B4 ZnO, Al(Zn)-Cu(Zn) associate, charge 0, C1 symmetry, local vibrational mode: the highest of 7, mainly a stretch of O-Al
functional: PBEsol at r²SCAN's lattice
remark: its lab check passed, but had no case like this; the structure may be metastable in r2SCAN
vibrational frequency in the harmonic approximation: 732 cm-1

ferroelectric Pca2_1 Hf0.5Zr0.5O2(001) film sandwiched between Ti-terminated TiN(111) electrodes under short-circuit conditions, 8 cation planes thick, ordered alloy, rock-salt TiN strained to fit the film, abrupt single-domain model, polarization counted from cubic fluorite, with 1/2 O added and 1/2 H added for each outermost cation at its top interface
functional: r²SCAN+rVV10
remark: not checked against measurements
difference in average electron barrier height of the two interfaces (polarization up minus down): 0.42 eV
energy of the up-polarized state relative to the down-polarized state: -0.19 J m⁻²
top-electrode voltage that equalises the energies of the two polarisation states (to first order): 0.18 V

reaction Mo(CH2CHCH2)Cp(CO)2* → Mo(cyclo[CCHCHCHCH])(CH2CHCH2)(CO)2* + H* on Mo(321) precovered with 10.8 NH per nm², lateral cell area: 1.67 nm²
functional: r²SCAN+rVV10//rev-vdW-DF2
remark: the same calculation in rev-vdW-DF2 missed its lab check on clean surfaces' barriers; an adsorbed state may be short-lived; it may split as it lands; the barrier may be far too high, as the top wasn't joined to the reactant; no saddle, as the path falls straight to the products
energy of the highest point on the proposed path relative to the adsorbed reactant: 0.59 eV

boron substituting for silicon with added hydrogen close to the interface between HfO2 and Si(001), at a depth of 3.1 Å in Si, measured from interface 1 between its upper (001) face and HfO2
functional: HSE
remark: one site in one model; one charge is only metastable; the passivant doesn't stay bonded at the defect; this method missed its lab check
(-1/-2) charge transition level above the Si VBM: 1.50 eV

gaseous SbMe2(NEtMe), name: (ethylmethylamido)dimethylantimony
functional: G0W0@ωB97X-D3(BJ)//ωB97X-D3(BJ)
remark: not checked against measurements
electron binding energy of occupied level 14, numbered downward from the highest with degenerate levels taken together: 19.4 eV
electron binding energy of occupied level 15, numbered downward from the highest with degenerate levels taken together: 21.7 eV
electron binding energy of occupied level 16, numbered downward from the highest with degenerate levels taken together: 22.6 eV
electron binding energy of occupied level 17, numbered downward from the highest with degenerate levels taken together: 23.8 eV
electron binding energy of occupied level 18, numbered downward from the highest with degenerate levels taken together: 27.2 eV

gaseous NtBu, name: tert-butylnitrene
functional: G0W0@ωB97X-D3(BJ)//ωB97X-D3(BJ)
remark: not checked against measurements
electron binding energy of occupied level 1, numbered downward from the highest with degenerate levels taken together: 10.5 eV
electron binding energy of occupied level 2, numbered downward from the highest with degenerate levels taken together: 11.4 eV
electron binding energy of occupied level 3, numbered downward from the highest with degenerate levels taken together: 12.4 eV
electron binding energy of occupied level 4, numbered downward from the highest with degenerate levels taken together: 12.4 eV
electron binding energy of occupied level 5, numbered downward from the highest with degenerate levels taken together: 13.0 eV
electron binding energy of occupied level 6, numbered downward from the highest with degenerate levels taken together: 13.6 eV

the gas-phase reaction Mo((CH3)3CN)2(N(CH3)2)2 + SiH3OH → Mo((CH3)3CN)2(N(CH3)2)(OSiH3) + HN(CH3)2, second reactant: a molecular model of a lone silanol, in its smallest model; surface modeled: silica
functional: ωB97X-D3(BJ)
Mo–N interatomic distance for the bond that reacts in the first reactant: 1.96 Å
first-reactant Mayer bond order for the Mo–N bond that undergoes reaction: 0.81
q_Hirshfeld(Mo) in the first reactant: 0.76 e
internuclear distance of the reacting H–O bond in the second reactant: 0.96 Å
MBO of the reacting H–O bond in reactant 2: 0.94

wurtzite GaN in P63mc, Zn on Ga's site next to Zn on Ga's site, charge -1, spin 1/2, about Cs symmetry, nucleus: Ga with 4 N at 1.92 to 1.95 Å, 1.92 Å from the atom with the most spin
functional: HSE
remark: the isotropic part lacks core polarization
⁶⁹Ga principal hyperfine coupling constant (smallest in magnitude): -84.2 MHz
intermediate-magnitude principal value of the ⁶⁹Ga hyperfine tensor: -85.1 MHz
⁶⁹Ga A-tensor eigenvalue of largest magnitude: -89.3 MHz

freestanding (0001)-oriented film of wurtzite AlN (P63mc, 7 cation layers thick), 2 × 2, OH⁻ and H⁺ adsorbed on the positive and negative faces respectively, 3 of each per cell, 1 Lu for Al per 33 Å² cell in the outermost cation layer on the positive side
functional: r²SCAN on r²SCAN+rVV10 geometries
remark: not checked against measurements; includes a lasting rearrangement of the host
solution energy (taking up rock-salt LuN and giving off wurtzite AlN): -1.035 eV per Lu

Pt in Fm-3m, cubic, under uniaxial tension along [100], all other stress components relaxed
functional: RPBE
remark: sensitive to the electronic smearing; past the first instability in r2SCAN
tensile Cauchy stress σ at a strain of 37.5%: 24.3 GPa

reaction Ni(EtCp)2(g) + Si2H6(g) → NiSi2(s) + 2 cyclo[C(CHCH3)CHCHCHCH](g) + 4 H2(g)
functional: r²SCAN+rVV10//rev-vdW-DF2
remark: this method missed its lab check, putting depositions too far uphill
reaction energy without zero-point or thermal corrections: 0.51 eV
free energy change of the reaction at 200 °C, 1 bar of each gas: -2.18 eV
free energy change of the reaction at 300 °C, 1 bar of each gas: -2.66 eV
free energy change of the reaction at 400 °C, 1 bar of each gas: -3.14 eV

vacant O site in amorphous In–Ga–Zn oxide (In:Ga:Zn = 1:2:1)
functional: HSE06 (relaxed in HSE06)
remark: a learned potential made the glass; not checked against measurements; the RPA puts such levels lower in energy
standard deviation of the (+2/0) charge transition level over sites: 0.41 eV
site-to-site variation (standard deviation) of the +2/0 level, after any energetically favorable hop at each charge: 0.30 eV

clean hexagonal La2O3(0001), ordered monolayer of the thiol C10H5F17S (R-SH → RS* + H*, R = 1H,1H,2H,2H-perfluorodecyl, H* on a surface anion), 3.74 molecules per square nanometre, with 2 in the computational cell
functional: r²SCAN+rVV10 on rev-vdW-DF2 geometries
remark: this kind of calculation missed its lab check; such changes were mostly too negative; includes a rearrangement of the surface
change in work function after coating, taken as the vacuum-level step with band bending neglected: 1.38 eV

low-density amorphous InGaZnO4 (4.75 g/cm³), Zn atom (neighbours O at 1.90, 1.93 and 1.97 Å; H at 1.82 Å; nearest metal Zn at 2.80 Å; 1.82 Å from the defect) at an O vacancy holding two H (charge 0; as two H on metals; the missing O was bonded to 1 In and 3 Zn; nearest metals Zn at 1.8 Å, In at 1.9 Å, Zn at 2.0 Å, Zn at 3.2 Å and Zn at 3.2 Å)
functional: LAK ΔSCF on r²SCAN geometries
remark: not checked against measurements; a learned potential made the glass; includes a lasting rearrangement of the glass
Zn 2p core-level shift (CLS) from the mean Zn binding energy in the pristine film: 0.16 eV

gas-phase reaction Mo((CH3)3CN)2(N(CH3)2)2 + SiH3OH → Mo((CH3)3CNH)((CH3)3CN)(N(CH3)2)2(OSiH3), second reactant: a molecular model of a lone silanol, in its smallest model; surface modeled: silica
functional: transition-state theory with Eckart tunneling on PW6B95-D3(BJ)//ωB97X-D3(BJ)
remark: not checked against measurements
log10 rate constant (cm3 molecule-1 s-1, 100 °C, high-P limit): -18.2
log10 rate constant (cm3 molecule-1 s-1, 200 °C, high-P limit): -17.8
log10 rate constant (cm3 molecule-1 s-1, 300 °C, high-P limit): -17.4
log10 rate constant (cm3 molecule-1 s-1, 400 °C, high-P limit): -17.2

Au at an Ti site in a-Ru50Ti50, average over sites
functional: PBEsol on r²SCAN geometries
remark: not checked against measurements; a learned potential made the glass; only 1 site gave a value; sites were chosen for an easy hop of the host's atom
binding energy to a neighboring Ti vacancy (positive = attractive): 0.15 eV
hopping barrier to a neighbouring vacant Ti site: 0.95 eV

ruthenium (0001) bearing a complete H adlayer in the fcc positions, Mo atom (in C12H31MoN4, which has no bond to the surface; bonded to 4 N) of reacted Mo(NtBu)2(NMe2)2 (turned into C12H31MoN4 (with H from the slab, with no bond to the surface)), 0.63 nm⁻² coverage
functional: r²SCAN+rVV10
remark: other products may be lower
shortest Mo–N bond length: 1.74 Å
largest bonded Mo–N distance: 2.18 Å
perpendicular height above the outermost heavy atom of the adsorbate-free substrate: 4.4 Å

the reaction SiH4* + I* → SiH3* + HI* on Si-terminated TaSi2(10-12) precovered with 6.5 I per nm², 1.53 nm² cell
functional: harmonic transition-state theory on r²SCAN+rVV10//rev-vdW-DF2
remark: the same calculation in rev-vdW-DF2 missed its lab check on clean surfaces' barriers; the surface itself rearranges; an adsorbed state may be short-lived; the layer rearranges into a higher form than its reference, and a lower one may exist; the barrier may be far too high, as the path may not begin at the reactant's lowest pose; the search may have missed a lower arrangement of the layer
300 °C reverse rate constant per site at unit coverages, log10(k/s⁻¹): 5.5

reaction Cu(hfac)* → Cu* + hfac* on Al/Cu-terminated η2-CuAl(001) (axes b < c < a), hfac: hexafluoroacetylacetonate
functional: RPBE//rev-vdW-DF2
reaction barrier measured from the adsorbed reactant: 0.69 eV

a-SiO_x with x = 1.5 (simulation cell: Si44O66), reaction Si-O + H2 → Si-H + H-O of one molecule with one Si-O bond, single 1.66 Å Si-O bond singled out for a low TS, attacked Si center bearing 3 O and 1 Si, outgoing O attached to 2 Si with its other bond 121° from the one that breaks
functional: r²SCAN on r²SCAN+rVV10 geometries
remark: not checked against measurements; the glass is a bond-switching model
energy of the molecular precursor state relative to the gas-phase molecule plus the empty glass: 0.02 eV

amorphous Ga-Zn oxide (Ga:Zn = 2:1), Ga atom (bonded to 4 O at 1.85 to 1.87 Å), defect-free, quenched sample 6
functional: r²SCAN
remark: such values missed their lab check; a learned potential made the glass
⁷¹Ga QCC (C_Q): 6.7 MHz
quadrupolar asymmetry parameter ηQ: 0.32

added Ca atom in a-HfO2, charge: +2, configurational average over supercells
functional: HSE06 on r²SCAN geometries
remark: not checked against measurements; a learned potential made the glass; a lower path may be missing
barrier to diffuse 10 Å from its lowest-energy site: 4.00 eV

cubic Y2O3, point defect Sb(Y), Y site with O coordination number 6 and average bond distance 2.28 Å, supercell moment 1 μB for charge -1, 0 μB for charge -2
functional: r²SCAN
remark: one charge is never the lowest (negative U)
mass-weighted structural difference ΔQ = (Σ mi ΔR_i²)^½ between charge states -1 and -2: 3.27 amu^½ Å
maximum displacement of any atom between the q = -1 and q = -2 geometries: 0.24 Å

fourth intermediate in the aqueous cleavage of the Si-N bond of Si(NH2)F2-NHSiH3 (a cluster model of silicon nitride) by HF2⁻ with NH4⁺, 3 further explicit waters, etchant at 1 mol/L, its parts already together, associative path; at this point: adduct
functional: ωB97M-V/SMD//B3LYP-D4
Si(central)–N(leaving) Wiberg index: 0.47
IAO atomic charge at the Si centre: 1.91 e
net atomic charge of the leaving N from IAO population analysis: -0.94 e
Si–O Wiberg index for the newly created bond: 0.57

the gas-phase dissociative ionization e⁻ + CoCp(C2Me2)(CO) → Co(C2Me2)(CO)⁺ + Cp + 2 e⁻, C2Me2: 2-butyne
functional: r²SCAN-D4//ωB97X-D3(BJ)
remark: not checked against measurements
thermochemical threshold Eth(0 K): 9.72 eV

polar orthorhombic (Pca21) HfO2 with Al on 6.25% of the cation sites and Nb on 6.25% of the cation sites, clamped to the polar phase's (001) plane at 0% biaxial strain, in its own lowest orientation, one quasi-random Hf28Al2Nb2O64 cell
functional: HSE06 on r²SCAN+rVV10 geometries
remark: not checked against measurements
energy relative to the polar orthorhombic Pca2_1 film: -0.1 meV per formula unit

MgO in Fm-3m, cubic, Ga(Mg)-Na(Mg) associate, lowest-energy configuration for each charge state
functional: DD-r²SCAN
remark: the pair may not be bound; not checked against measurements
lowest principal value of the elastic dipole tensor for q = -2, EF = E_VBM (positive = expansive): 22.0 eV
intermediate principal value of the elastic dipole tensor (positive = expansive) for charge state -2, Fermi level at the VBM: 24.0 eV
largest principal value of the elastic dipole tensor in charge state -2 with the Fermi level at the VBM (positive for lattice expansion): 25.8 eV

reaction Al(acac)I* → Al(acac)* + I* on Al/Cu-terminated θ-CuAl2(101), acac: acetylacetonate
functional: optB88-vdW//rev-vdW-DF2
remark: this method puts whole depositions too far uphill
reaction energy for separately adsorbed reactants and products: 0.51 eV

reactant complex of the gas-phase protolysis Al(CH3CH(CH3)O)(CH3)(OH) + H2O → Al(CH3CH(CH3)O)(OH)2 + CH4, multiplicity: singlet
functional: PW6B95-D3(BJ)//ωB97X-D3(BJ)
remark: not checked against measurements
enthalpy relative to the separated reactants at 298 K: -71.0 kJ/mol

hydroxylated (-111) surface of monoclinic HfO2 with 2.3 terminal OH/nm² and 2.3 bridging OH/nm², band of the torsion of OH bonded to Hf (mixed with the motion of the slab's own bonds; one mode per cell) at the reacting site before the step O-H* + TiCl4 → O-TiCl3* + HCl, A_cell = 1.3 nm²
functional: GGA-PBEsol
remark: not checked against measurements; less sure, as it couples to atoms that were held
IR intensity per cell from the dynamic dipole normal to the surface: 30 km/mol

the reactant complex of the gas-phase abstraction Ru(dmbd)(CO)3 + Br → Ru(CH3C(CH2)C(CH2)CH2)(CO)3 + HBr, doublet; dmbd: 2,3-dimethylbutadiene
functional: r²SCAN-D4//ωB97X-D3(BJ)
remark: not checked against measurements
enthalpy relative to the separated reactants at 298 K: -96.9 kJ/mol

the aqueous cleavage of the Si-C bond of Si(OH)F2-CH3 (a cluster model of a low-k organosilicate) by water (helped by ethylenediamine), 3 further explicit waters, etchant at 1 mol/L, associative path
functional: PBE0-D3(BJ)/SMD//B3LYP-D4
remark: this method missed its lab check; the change with temperature is unreliable
common logarithm of the transition-state theory (TST) rate per bond per second in 1 molar etchant at 80 °C: -9.1